First-principles data

At the PBEsol level, a V_{Mn}^{0} center in NaMnO2 (P-1, triclinic) (32-atom cell) shows a total magnetization of the cell of 4.999 Bohr magnetons and a largest on-site spin moment of 3.436 Bohr magnetons.

At the r2SCAN level, a Sn_{Ge} center in Ti3VSi2Ge2 (Pmmm, orthorhombic) (1 in 8) shows a ΔE_sub of 1.03 eV.

According to PET-OMAD-S (machine-learned potential), a (100) slab of NaAg2SbS4 (I-42m, tetragonal) (12.1 Å film) has a surface formation energy of 0.31 J m⁻².

At the PBEsol+D3(BJ) level, a two-dimensional (2D) nanosheet of Bi3SbO2S4 (remark: doubtful) shows an electron affinity of 3.57 eV.

According to CHGNet 0.3.0 (machine-learned potential), a (100) slab of Mn2SiGe (P2_1, monoclinic) (9.2 Å film) has a surface formation energy of 0.81 J m⁻².

According to LDA, the (001) surface of C49 TiSi2 (Cmcm) (7.1 Å film) (remark: doubtful: it includes the strain energy of another functional's geometry) has a surface formation energy of 2.00 J m⁻².

According to PBE, a (110) slab of Co2FeAl (P4/mmm, tetragonal) (6.1 Å film) has a vacuum work function of 4.77 eV.

At the r2SCAN+rVV10 level, a two-dimensional (2D) nanosheet of GeIn2Te4 (R3m, rhombohedral) (2 layers) shows a density of states within about 0.2 eV of the Fermi energy of 0.220 states/eV per atom.